First-principles data

an antiparallel bilayer of GaSe-type AlS on PtS2 in AbC AccA stacking, sites lettered from the bottom, anions in capitals, strained to a common lattice | HSE06 on r2SCAN+rVV10 geometries (remark: not checked against measurements) | calculated band gap Eg: 2.29 eV
gas-phase ligand-exchange TS for ZrF4 + SiCl4 → ZrClF3 + SiCl3F, singlet path | ωB97X-D3(BJ) | bond-forming Si···F distance: 1.73 Å | BO_Mayer(Si–F) of the forming bond: 0.78
amorphous In-Zn oxide (In:Zn = 2:1), In atom (bonded to 5 O and 1 H; to 6 O without the defect; 2.16 Å from the defect) at an O vacancy holding two H (charge 0; as two H on metals; the missing O was bonded to 4 In; nearest metals In at 2.1 Å, In at 2.3 Å, In at 2.4 Å, In at 2.8 Å and Zn at 3.7 Å) | r²SCAN (remark: such values missed their lab check, which had only other elements; a learned potential made the glass; the sign means little, as η is near 1) | ¹¹⁵In nuclear quadrupole coupling constant (C_Q): -272 MHz | electric field gradient asymmetry parameter: 0.95
α-Al2O3 (R-3c), complex formed by Zr on the Al site and Cl on the O site, charge +1, spin 1/2, about C1 symmetry, nucleus: O with 3 Al at 1.85 to 2.04 Å and 1 Zr at 2.20 Å, 2.2 Å from the atom with the most spin | DD-PBE0 on HSE06 geometries | isotropic ¹⁷O hyperfine constant A_iso: -2.71 MHz | anisotropic part b of the ¹⁷O hyperfine interaction (A∥ = a_iso + 2b): -3.32 MHz | ¹⁷O quadrupole coupling constant: 2.36 MHz | ∫(ρ↑ − ρ↓) dV over the atom's Voronoi cell: 0.036 electrons
interstitial H in amorphous In-Ga-Zn oxide (In:Ga:Zn = 1:3:6), 154-atom sample no. 1 | DD-PBE0 + transition-state theory with r2SCAN prefactors (remark: a learned potential made the glass; the activation energy is too high, to judge by measurements) | log10 of the diffusion pre-exponential factor D0 in cm²/s, charge state +1, 100 to 400 °C: -1.6
ordered Mg0.5Zn0.5Se (P-4m2), Gd on the Mg site, an ordered alloy | HSE | closest gadolinium–selenium distance, charge state +1: 2.72 Å | off-center distance of the Gd dopant, charge state +1: 0.02 Å
In2O3 in the amorphous state, O atom (neighbours In at 2.09 Å (which has 6 O), In at 2.16 Å (5 O), In at 2.19 Å (5 O), In at 2.26 Å (6 O)), defect-free, quenched sample 7, 1 eV broadening, energy scale calibrated to ZnO's measured peak | r2SCAN with a full core hole (remark: such values missed their lab check; a learned potential made the glass) | O K-edge absorption onset at a cross section of 0.25 Mb: 531.68 eV | center of mass of the O K-edge XAS spectrum between 528 and 548 eV: 538.49 eV | O K-edge XANES peak energy (peak 1 of 2): 533.4 eV | O K-edge NEXAFS peak energy (2nd peak out of 2): 537.8 eV
zincblende AsGa (F-43m), complex formed by H at an interstitial site and Se on the As site, in its lowest form at each charge | DD-r2SCAN (remark: the pair may not be bound) | lowest of the three principal elastic dipole components, charge +2, Fermi level pinned to the VBM (positive = lattice dilation): 6.9 eV | intermediate principal value of the elastic dipole tensor (positive = expansive) for charge state +2, Fermi level at the VBM: 7.5 eV | highest elastic dipole principal value for the defect with charge +2, Fermi level at the top of the valence band (expansion positive): 11.2 eV
(2×1)-reconstructed Si(100) carrying one H on every dimer atom, etch step Cl(g) → Cl (on its neighbour Si), with the surface's Si-Si parted (the first reaction of Cl• near the Si-Si back bond of (*Si)2(*SiH)SiCl), 1.18 nm² cell | RPBE//r2SCAN+rVV10 (remark: r2SCAN+rVV10 missed its lab check on barriers; a barrierless path may exist; another bond may react more easily; its electronic state is in doubt; semilocal DFT tends to lower or remove radicals' barriers; the etchant has already bound at the start; the path was followed in a higher electronic state; the saddle may be that of another motion) | reaction barrier with respect to the path's starting point: 0.10 eV
O4SiZr (I41/amd), complex formed by N on the O site and F on the O site, charge -1, spin 1/2, about Cs symmetry, nucleus: O with 1 Si at 1.61 Å and 2 Zr at 2.15 to 2.18 Å, 2.15 Å from the atom with the most spin | r2SCAN on HSE06 geometries (remark: this charge is never the stable one; in a test radical the isotropic part was over 25% off the all-electron value) | isotropic ¹⁷O hyperfine constant A_iso: 2.58 MHz | anisotropic part b of the ¹⁷O hyperfine interaction (A∥ = a_iso + 2b): -1.46 MHz
wurtzite AlN, W on the Al site, charge +2, spin 1/2, about Cs symmetry, nucleus: N with 1 W at 1.94 Å and 3 Al at 1.94 to 1.95 Å, 1.94 Å from the atom with the most spin | r2SCAN on HSE06 geometries | ¹⁴N NQCC: -0.84 MHz | ∫(ρ↑ − ρ↓) dV over the atom's Voronoi cell: 0.069 electrons
subsurface interstitial O under the Si-terminated ZrSi2(021) surface, axes c < a < b, the most weakly bound atom of an adsorbed layer of 4.9 O atoms/nm² (3 per cell), with the others left on the surface, most stable site 2.58 to 5.16 Å deep | rev-vdW-DF2 (remark: this method missed its lab check on pure metals) | relative energy (on-surface oxygen taken as zero): 1.75 eV
threefold-coordinated Ge with a dangling bond, bonded to two Ge and one Si, near the interface of SiO2 on strain-relaxed Si0.25Ge0.75(001), 0.5 Å into the Si0.25Ge0.75 from interface 2, total charge 0, reaction: Ge• + HF → Ge-F + H | LC-ωPBE (remark: one path at one site in one model; a route with other bond changes is lower; not checked against measurements) | ETS relative to neutral DB + HF(g): 2.01 eV
water attack on cluster-modeled SiO2 (SiF3-OSi(OH)3) with Si-O bond rupture in aqueous solution, 4 further explicit waters, in pure water, associative path | ωB97M-V/SMD//B3LYP-D4 (remark: this method missed its lab check) | ΔE_elec of the reactant complex vs. separated reactants: -53.3 kJ/mol | Eel(INT1, adduct) − Eel(separated reactants): -71.9 kJ/mol | TS2 electronic energy (H transfer, vs. free reactants): -66.6 kJ/mol | ΔE_elec of INT2 (adduct) vs. separated reactants: -77.1 kJ/mol | electronic energy of TS3 (H transfer) relative to the separated reactants: -40.0 kJ/mol | relative electronic energy of intermediate 3 (adduct, separated reactants as zero): -49.0 kJ/mol
amorphous In-Ga-Zn oxide (In:Ga:Zn = 1:2:1), Ga atom (neighbours O at 1.84, 1.86 and 1.87 Å; H at 1.60 Å; nearest metal Zn at 3.01 Å; 1.6 Å from the defect) at an O vacancy holding one H (charge +1; as H on metal; the missing O was bonded to 2 Ga and 1 Zn; nearest metals Ga at 1.7 Å, Zn at 2.2 Å, Ga at 2.9 Å, Ga at 3.0 Å and Zn at 3.3 Å) | r2SCAN ΔSCF (remark: not checked against measurements; a learned potential made the glass; includes a lasting rearrangement of the glass; without the cell's charged background, about 0.2 eV higher per unit of positive charge) | Ga 2p XPS binding energy shift vs. the mean over Ga atoms in the defect-free film: 0.05 eV
Ti5Si3 (P63/mcm), Cr migration by the vacancy mechanism, on Ti's site, paired with a vacancy of Ti | RPBE on r2SCAN geometries (remark: the same calculation in r2SCAN missed its lab check) | Q at fixed vacancy concentration: 2.85 eV
rutile GeO2, vanadium on the Ge site, charge 0, spin 1/2, about D2h symmetry, nucleus: Ge with 6 O at 1.87 to 1.91 Å, 3.44 Å from the atom with the most spin, mean of 4 alike | HSE | CQ(⁷³Ge): 17.6 MHz | asymmetry parameter η: 0.66 | ∫(ρ↑ − ρ↓) dV over the atom's Voronoi cell: 0.000 electrons
the aqueous cleavage of the Si-C bond of SiF3-CH2SiH3 (a cluster model of SiC or SiCO) by HF with H3O⁺, 3 further explicit waters, etchant at 1 mol/L, its parts already together, associative path | ωB97M-V/SMD//B3LYP-D4 (remark: this method missed its lab check) | gas-phase electronic energy component of the Gibbs free energy of activation at 25 °C: 120.7 kJ/mol | continuum solvation correction ΔΔG_solv to the free-energy barrier at 25 °C: -30.0 kJ/mol | zero-point correction to the Gibbs free energy barrier at 25 °C: 5.4 kJ/mol | thermal enthalpy term ΔH‡_therm of the Gibbs energy of activation at 25 °C: 0.7 kJ/mol | entropy correction (-TΔS) to the Gibbs activation energy at 25 °C: 53.4 kJ/mol
Al2Pt (Fm-3m), Bi in solid solution, rich limits set by the pure elements or spontaneous vacancies, ignoring other compounds | r²SCAN (remark: this method missed its lab check) | Q (V_Al mechanism, equilibrium, Pt-rich, from the most stable site): 1.55 eV | equilibrium activation energy for diffusion by the Al vacancy mechanism, relative to its most stable site (Al-rich limit): 4.56 eV
α-cristobalite SiO2(101) with single silanols (one OH per surface Si) at 4.9 per nm², reaction O-GaEt2* + O3 → O-GaEt(OOOEt)* (oxidant's insertion; following O-H* + GaEt3 → O-GaEt2* + C2H6; the grafted Ga is bonded to one O and one OH of the surface), 1.63 nm² cell | ωB97M-V//r2SCAN+rVV10 (remark: not checked against measurements) | energy of reaction, from isolated reactants to product: -3.41 eV | energy change from the separated reactants to the product, at the best site located: -3.60 eV
amorphous mixed oxide of indium, gallium and zinc in the atomic proportions 2:1:1, In atom (bonded to 6 O at 2.10 to 2.23 Å), defect-free, quenched sample 8 | HSE06 on r2SCAN geometries (remark: such values missed their lab check, which had only other elements; a learned potential made the glass) | ¹¹⁵In nuclear quadrupole coupling constant (C_Q): -96 MHz
ZnSe (F-43m) with P on 1.56% of the Se sites (3.4×10²⁰ cm⁻³), periodic array of neutral dopants, at the undoped r2SCAN lattice, no spin-orbit coupling | LAK on r2SCAN geometries (remark: the same calculation in HSE06 missed its lab check) | calculated doping-induced band gap change between the host-like band edges: -0.060 eV
h-BN (P63/mmc), B on N's site next to Mg on B's site, at the measured lattice, charge +1, atom: B with 2 N at 1.45 to 1.46 Å, 1.5 Å from the defect | HSE06 ΔSCF on r2SCAN geometries (remark: such values missed their lab check, which had only other elements) | B 1s XPS chemical shift relative to the defect-free host: -0.41 eV
one helium atom on suspended monolayer 1H-WSe2 with a single top-side selenium vacancy | rev-vdW-DF2 on r2SCAN+rVV10 geometries (remark: r2SCAN+rVV10 missed its lab check on the few such cases measured; partly strain, at r2SCAN+rVV10's lattice constant) | energy at the top of the permeation barrier, measured from the gas-phase level: 4.96 eV | sieving barrier relative to the upper-side physisorption well: 4.99 eV